Calculated properties

* LaCo2Ga2 (I4/mmm, no. 139): DFT-PBEsol near-Fermi-level density of states (DOS, window half-width ≈ 0.2 eV) 0.559 states/eV per atom, G_VRH 42.25 GPa, Young's modulus E in the Hill approximation 112.0 GPa, elastic constant C11 162.8 GPa, elastic constant C12 102.2 GPa, elastic constant C13 76.63 GPa
* perovskite Ti3AlC, uniaxial strain ε = +1.5% along [110]: DFT-PBEsol near-Fermi-level density of states (DOS, window half-width ≈ 0.2 eV) 0.596 states/eV per atom, strain energy per atom 2.355 meV atom⁻¹, uniaxial stress (tension positive) 3.537 GPa
* WCo5 (P-62m, no. 189), with the lattice vectors of CuCo5: HISS (remark: doubtful: the cell isn't fully relaxed) near-Fermi-level density of states (DOS, window half-width ≈ 0.2 eV) 0.354 states/eV per atom, spin polarization near the Fermi level -27.61 %, largest atomic spin magnetic moment 2.058 μB
* CsCu4S3 (P4/mmm, no. 123): revTPSS (remark: doubtful: the average over energy may be far from the value at the Fermi level itself, and can even change the other way) near-Fermi-level density of states (DOS, window half-width ≈ 0.2 eV) 0.524 states/eV per atom
* Ag4SnSb (P4/mmm, no. 123), (110) in-plane biaxial strain of +1.5%: OFR2 near-Fermi-level density of states (DOS, window half-width ≈ 0.2 eV) 0.343 states/eV per atom, mean in-plane stress σ_∥ (positive = tensile) 1.399 GPa
* La2RuPd (Amm2): r²SCAN+D3(BJ) near-Fermi-level density of states (DOS, window half-width ≈ 0.2 eV) 0.443 states/eV per atom, avg. Fermi velocity v_F 4.126 10⁵ m/s
* Sc2ZrIn (P4/mmm, no. 123), (001) in-plane biaxial strain of -2%: mBEEF near-Fermi-level density of states (DOS, window half-width ≈ 0.2 eV) 0.886 states/eV per atom, avg. Fermi velocity v_F 2.908 10⁵ m/s, mean in-plane stress σ_∥ (positive = tensile) -1.805 GPa
* Ti2MoAl5 (Pmmm, no. 47): DFT-PBEsol near-Fermi-level density of states (DOS, window half-width ≈ 0.2 eV) 0.626 states/eV per atom, G_VRH 72.51 GPa, Young's modulus E in the Hill approximation 183.4 GPa, ν_H 0.264, longitudinal sound velocity v_l (polycrystalline) 7.158 km s⁻¹, shear sound speed (polycrystalline) 4.051 km s⁻¹
* Sn3S2Se2Te2 (P3m1, no. 156): DFT-HSE06 near-Fermi-level density of states (DOS, window half-width ≈ 0.2 eV) 0.148 states/eV per atom
* TaGaAl2 (I4/mmm): r²SCAN-L near-Fermi-level density of states (DOS, window half-width ≈ 0.2 eV) 0.132 states/eV per atom
* Zn2Al (Cmmm, no. 65): LDA (VWN) near-Fermi-level density of states (DOS, window half-width ≈ 0.2 eV) 0.293 states/eV per atom
* LaNi2Ag3 (P6/mmm, no. 191): OFR2 near-Fermi-level density of states (DOS, window half-width ≈ 0.2 eV) 0.377 states/eV per atom
* Cu2In (Cmcm), +1.5% biaxial strain in the (001) plane: DFT-HSE06 near-Fermi-level density of states (DOS, window half-width ≈ 0.2 eV) 0.224 states/eV per atom, strain energy per atom 1.888 meV atom⁻¹, mean in-plane stress σ_∥ (positive = tensile) 1.559 GPa
* Sr4ZnIn (P4/mmm, no. 123): DFT-HSE06 near-Fermi-level density of states (DOS, window half-width ≈ 0.2 eV) 0.691 states/eV per atom
* Ba4Au (Pm-3m, no. 221): DFT-r2SCAN near-Fermi-level density of states (DOS, window half-width ≈ 0.2 eV) 0.815 states/eV per atom, direction-averaged ω_p 1.930 eV, direction-averaged ρλ 55.33 10⁻¹⁶ Ω m²
* ScPt2Zn (I4/mmm, no. 139): r²SCAN+SOC near-Fermi-level density of states (DOS, window half-width ≈ 0.2 eV) 0.294 states/eV per atom, avg. Fermi velocity v_F 7.153 10⁵ m/s